We ran optB88-vdW//r²SCAN+rVV10 on the reaction RuCpEt(CO)2 → Ru(C5H5)Et(CO)* + CO* (RuCpEt(CO)2 = dicarbonyl(cyclopentadienyl)(ethyl)ruthenium) at a full inhibitor layer of butanethiol (bound by BuSH → C4H9S* + ½ H2; 5.6 per nm²), less one molecule per cell, on clean TiN(100) surface (1.78 nm² cell) (remark: not checked against measurements; the inhibitors move aside, over an unknown barrier; the reference layer relaxed to a lower form) and found that its adsorbed-product state energy with respect to the isolated reactants is 1.57 eV. When the reaction O-H* + HfCpCl3 → O-HfCl3* + CpH (HfCpCl3 = trichloro(cyclopentadienyl)hafnium) at a full inhibitor layer of acetic acid (bound by AcOH + OH* → C2H3O2* + H2O; 6.7 per nm²), less one molecule per cell, on a-HfO2 with an OH site density of 6.7 sites/nm² (1.19 nm² cell, gas at 10 Pa) is calculated with transition-state theory on ωB97M-V//r²SCAN+rVV10 (remark: not checked against measurements; a lower path may exist; a surface atom is drawn up, over an unknown barrier; an unconfirmed saddle; one patch of a glass that a learned potential made; the top may be a constrained point on the way into the layer; with estimated vibrations), the log10 of the site-normalized net reaction rate in s⁻¹ at 150 °C, with competing channels neglected is -12.9, the log10 of the site-normalized net reaction rate in s⁻¹ at 250 °C, with competing channels neglected is -9.8 and the log10 of the site-normalized net reaction rate in s⁻¹ at 350 °C, with competing channels neglected is -8.5. When the reaction Si(OH)(OtBu)3 → Si(OH)(OtBu)2* + OtBu* (Si(OH)(OtBu)3 = tris(tert-butoxy)(hydroxy)silane) at a full inhibitor layer of butanethiol (bound by BuSH → C4H9S* + ½ H2; 5.7 per nm²), less one molecule per cell, on clean (0001) surface of ruthenium (1.57 nm² cell, gas at 10 Pa) is calculated with transition-state theory on optB88-vdW//r²SCAN+rVV10 (remark: not checked against measurements; from a constrained structure, not a true saddle; the final products' energy is unknown; with estimated vibrations), the log10 of the site-normalized net reaction rate in s⁻¹ at 150 °C, with competing channels neglected is -75.8, the log10 of the site-normalized net reaction rate in s⁻¹ at 250 °C, with competing channels neglected is -62.1 and the log10 of the site-normalized net reaction rate in s⁻¹ at 350 °C, with competing channels neglected is -52.8. We ran optB88-vdW//r²SCAN+rVV10 on the reaction MoCl5 → MoCl5* (between the inhibitors) at a full inhibitor layer of butanal (bound by butanal → C4H7O* + ½ H2; 6.1 per nm²), less one molecule per cell, on clean (0001) surface of cobalt (1.47 nm² cell) (remark: not checked against measurements; the adsorbed precursor is ionized, so this holds only at about one per cell; the inhibitors move aside, over an unknown barrier; the reference layer relaxed to a lower form; the top may be a constrained point on the way into the layer) and found that its activation energy from the adsorbed state is 0.60 eV.